DFT results

| Formula | Case | Theory | Remark | IR band intensity per simulation cell (electric field along the surface normal) [km/mol] |
|---|---|---|---|---|
| α-cristobalite SiO2(101) with 4.9 single silanols per nm² | band of the skeletal bend at CH bonded to two C and Mg (the lower in wavenumber of 2 such; 2 modes per cell) at the reacting site after the step O-SiMe3* + MgCp2 → O-Mg(C5H5)* + Si(C5H5)Me3 (earlier: SiMe3(NMe2) binds at O-H and loses NMe2 as HNMe2), 1.6 nm² cell | r2SCAN+rVV10 | not checked against measurements; the product may have lower forms | 0.4 |